According to DFT-HSE06, an O vacancy near the interface in HfO2/SiO2/Si(001) (4.6 Å into the amorphous HfO2 from interface 3, the second interface of SiO2 with HfO2, at a site bonded to 3 Hf) (remark: one site in one model; includes a wider rearrangement of the stack; not converged with the cell's size; a lower structure may be missing; this method missed its lab check) has an effective correlation energy U (charge +1) of -0.91 eV.
According to r²SCAN+rVV10, the band of the skeletal bend at W bonded to five F and O (mixed with the Ru-F stretch of F bonded to Ru and W; one mode per cell) at the reacting site after the step WF6 → WF5* + F* on Ru(0001) with 0.25 ML of O in hcp hollows, (2×2) (1.0 nm² cell) (remark: not checked against measurements; the product may have lower forms) has an infrared intensity (per cell, field normal to the surface) of 0.0 km/mol.
According to r²SCAN on HSE06 geometries, the silicon-magnesium pair (Si_Al–Mg_Al) in θ-Al2O3 (charge +1, spin 1/2, on the Al site with 4 O at a mean 1.77 Å and the Al site with 6 O at a mean 1.93 Å, about C1 symmetry, nucleus: O with 3 Al at 1.76 to 1.89 Å, 2.96 Å from the atom with the most spin) (remark: HSE06, which gave the structure, may spread the hole too far; in a test radical the isotropic part was over 25% off the all-electron value) has an isotropic ¹⁷O hyperfine coupling a of -8.44 MHz and an axial ¹⁷O hyperfine coupling b (A∥ = a + 2b) of -8.92 MHz.
At the LAK on r²SCAN geometries level, an O atom (neighbours Ga at 1.81 Å (which has 4 O), Zn at 1.99 Å (4 O), In at 2.17 Å (5 O); 2.47 Å from the defect) at an O vacancy (charge +2; the missing O was bonded to 2 In, 1 Ga and 1 Zn; nearest metals Zn at 2.3 Å, In at 2.5 Å, In at 2.7 Å, Ga at 2.9 Å and In at 3.1 Å) in amorphous mixed oxide of indium, gallium and zinc in the atomic proportions 3:1:1 (remark: such values missed their lab check; a learned potential made the glass) shows a quadrupole coupling C_Q of ¹⁷O of -3.87 MHz and a field-gradient asymmetry η of 0.69.
At the r²SCAN on HSE06 geometries level, the selenium-platinum pair (Se_Si–Pt_Si) in Si (charge 0, spin 1, about C3v symmetry, nucleus: Si with 1 Pt at 2.32 Å and 3 Si at 2.34 to 2.36 Å, 2.32 Å from the atom with the most spin, mean of 3 alike) (remark: the ground state is unsure; sensitive to the k-mesh) shows a net spin on the atom (in its Voronoi cell) of 0.202 electrons.
At the rev-vdW-DF2 level, AlH(CH3)F on the mixed aluminum/ruthenium-terminated RuAl (110) surface (remark: this method missed its lab check on binding energies; some starts fell apart, so it may be short-lived) shows a harmonic free energy of adsorption at 10 Pa (200 °C) of -1.46 eV, a harmonic free energy of adsorption at 10 Pa (300 °C) of -1.20 eV and a harmonic free energy of adsorption at 10 Pa (400 °C) of -0.94 eV.
At the DFT-HSE06 level, Ge on Si's site next to vanadium (V, which isn't a vacancy) on Si's site in 4H-SiC [P63mc] (4H polytype, charge 0, spin 1/2, on the hexagonal site of Si and the quasi-cubic site of Si, about Cs symmetry, nucleus: Ge with 4 C at 1.95 to 1.97 Å, part of the defect, 3.14 Å from the atom with the most spin) (remark: the isotropic part lacks core polarization) shows a principal ⁷³Ge hyperfine value (smallest in size) of -0.19 MHz, a principal ⁷³Ge hyperfine value (middle in size) of -0.64 MHz and a principal ⁷³Ge hyperfine value (largest in size) of -0.72 MHz.
At the PBE0-D3(BJ) on r²SCAN+rVV10 geometries level, the reaction Si-O + H2 → Si-H + H-O of one molecule with one Si-O bond in MgSiO3 with an amorphous structure (at one 1.68 Å bond picked as typical, with the attacked Si bonded to 4 O, and the leaving O to 2 Si and 1 Mg at angles of 90° and 154° to the bond) (remark: barely checked against measurements; a learned potential made the glass; probably about 0.2 eV too low, to judge by coupled cluster on molecules; the search is unsure in glasses with a metal) shows a transition-state energy (relative to the free gas and the empty glass) of 2.43 eV and an activation barrier (from the molecule's lowest state beside the bond) of 2.55 eV.
According to DFT-PBEsol, the band of the bend of IrH bonded to 9 Ir (the lower in wavenumber of 2 such; one mode per cell) at the reacting site after the step Pt(MeCp)Me3 → C9H15Pt* + H* (Pt(MeCp)Me3 dissociates at a C-H bond of the ring's methyl) on Ir(111), with a quarter layer of O in fcc hollows (2×2) (1.0 nm² cell) (remark: not checked against measurements; the product may have lower forms) has an infrared intensity (per cell, field normal to the surface) of 0.0 km/mol.
According to ωB97M-V//ωB97X-D3(BJ), the vapor-phase ligand metathesis of CrO2Cl2 with SiH2I2 giving CrO2ClI and SiH2ClI (remark: not checked against measurements) has an activation enthalpy at 298 K (from separated reactants, singlet path) of 101.3 kJ/mol.
According to harmonic transition-state theory on optB88-vdW//rev-vdW-DF2, MoOCl4* → MoOCl3* + Cl* on Mo(321) precovered with 7.2 CH3/nm² (1.11 nm² cell) (remark: the same calculation in rev-vdW-DF2 missed its lab check on clean surfaces' barriers; the layer rearranges into a higher form than its reference, and a lower one may exist; the saddle has no imaginary mode on a rigid slab; the search may have missed a lower arrangement of the layer; may be too fast, as any rise to the separated fragments isn't counted) has a log10 of the forward rate constant in s⁻¹ (200 °C) of 10.1, a log10 of the forward rate constant in s⁻¹ (300 °C) of 10.6 and a log10 of the forward rate constant in s⁻¹ (400 °C) of 11.0.
According to ωB97M-V//ωB97X-D3(BJ), the reactant complex of the gas-phase ligand exchange InF3 + SiCl4 → InClF2 + SiCl3F (singlet) (remark: not checked against measurements) has an enthalpy at 298 K relative to the separated reactants of -38.6 kJ/mol.
At the DFT-r2SCAN level, O on As's site next to a vacancy of As in zinc-blende GaAs [F-43m] (net spin 0 μB at charge +2 and 1 μB at charge +1, in a metastable form at charge +2) (remark: one charge is never the lowest (negative U); such energies were too low in their lab check) shows a vertical emission energy if radiative (electron capture at charge +2) of 0.39 eV and a vertical photoionization energy (hole release from charge +2) of 0.57 eV.
According to binary-encounter-Bethe (BEB) theory on G0W0 levels//ωB97X-D3(BJ), gaseous SnCl(OH)3 (name: chlorotrihydroxotin) (remark: not checked against measurements) has an electron-impact ionization rate coefficient (Maxwellian electrons, kT = 2 eV) of 1.4e-16 m³/s, an electron-impact ionization rate coefficient (Maxwellian electrons, kT = 3 eV) of 1.6e-15 m³/s, an electron-impact ionization rate coefficient (Maxwellian electrons, kT = 5 eV) of 1.3e-14 m³/s and an electron-impact ionization rate coefficient (Maxwellian electrons, kT = 10 eV) of 7.5e-14 m³/s.
According to r²SCAN molecular dynamics, the recoil ejection of Al from the surface of initially bare Al(111), then modified (added H: 29.0 per nm²) (kick along the outward normal to the Al atom, which has 6 Al-H and 1 Al-Al bonds to the surface and lies 1.93 Å below the highest atom, 0.83 nm² cell at 0 K, one trajectory after a recoil of 6.317 eV, the departing fragment being the kicked atoms with any ligands that hung on them, less any that have broken away) has a rise of the departing fragment (at 8.21 fs) of 0.53 Å, a rise of the departing fragment (at 17.69 fs) of 1.07 Å, a rise of the departing fragment (at 27.1 fs) of 1.55 Å, a rise of the departing fragment (at 37.51 fs) of 2.04 Å, a rise of the departing fragment (at 48.7 fs) of 2.50 Å and a rise of the departing fragment (at 65.25 fs) of 3.03 Å.
According to r²SCAN+rVV10, a short-circuited TiN(111)/Al0.67Sc0.33N(0001)/TiN(111) capacitor with a wurtzite film and Ti-terminated electrodes (8 cation planes thick, ordered alloy with zigzag chains of the rarer cation, rock-salt TiN strained to fit the film, abrupt single-domain model, with W in place of the metal of the electrode's first plane at its top interface, polarized away from the top interface, at the interface that the polarization points toward) (remark: not checked against measurements; the electrode is strained by up to 5.6%; an electrode reconstructed) has an areal density of contacts from the film's Sc to the electrode's Ti of 25.3 per nm², a shortest length of contacts from the film's Sc to the electrode's Ti of 2.79 Å, a mean length of contacts from the film's Sc to the electrode's Ti of 3.66 Å, an areal density of contacts from the film's Al to the electrode's Ti of 21.7 per nm², a shortest length of contacts from the film's Al to the electrode's Ti of 2.96 Å and a mean length of contacts from the film's Al to the electrode's Ti of 2.99 Å.